Computed values

Within r2SCAN, the Ba-Mn-Pb compound BaMnPb (#129) is found to have a magnetisation μ0M in r2SCAN of 0.00 T.

Within r2SCAN, sodium iron oxide (NaFeO$_{2}$) (#92) is found to have a magnetisation μ0M in r2SCAN of 0.00 T.

Within r2SCAN, Mn2WF7 (C2/m) is found to have a magnetisation μ0M in r2SCAN of 0.00 T.

sodium ruthenium chloride (NaRuCl$_{6}$) (#166) was studied in r2SCAN, where its magnetisation μ0M in r2SCAN equals 0.00 T.

Within r2SCAN, manganese rhenium chloride (MnReCl$_{6}$) (#146) is found to have a magnetisation μ0M in r2SCAN of 0.12 T.

Within r2SCAN, Pb$_{2}$FeIF$_{6}$ (#150) is found to have a magnetisation μ0M in r2SCAN of 0.00 T.

AgFeF4 (Cmcm) was studied in r2SCAN, where its magnetisation μ0M in r2SCAN equals 0.00 T.

MnPtF6 (R-3) was studied in r2SCAN, where its magnetisation μ0M in r2SCAN equals 0.00 T.